* YAgTi2O6 in Pmn21: PBE (remark: doubtful: it includes the strain energy of another functional's geometry) ΔHf -2.67 eV/atom
* ordered GaP0.5Sb0.5 in Pmc2_1: PBE V/N 25.1 Å³ per atom
* ordered Hf0.5Zr0.5TiN in Cmmm: optB88-vdW near-Fermi-level density of states (DOS, window half-width ≈ 0.4 eV) 0.525 states/eV per atom
* gold, film, in (111) orientation,, thickness ~12 Å, Ni replacing the outermost Au atoms: WC magnetization M 0.27 μB/atom
* lakargiite (calcium zirconium trioxide): HSE06@PBE computed E_gap 5.94 eV
* B20 manganese silicide (001), slab thickness = 8.9 Å: BLYP magnetization M 0.76 μB/atom
* 2H-SiC in P63mc: HSE06@PBE computed E_gap 3.20 eV [experimental value: band gap = 3.3 eV (2H, 298 K, indirect, approximate)]
* ordered NbWS0.5Se3.5 in P3m1, neutral W on the Nb site (W_Nb) (site 1 of 2), 48 atoms per supercell, pure elements as reference: PBE (remark: doubtful: it includes the strain energy of another functional's geometry) ΔEf 0.70 eV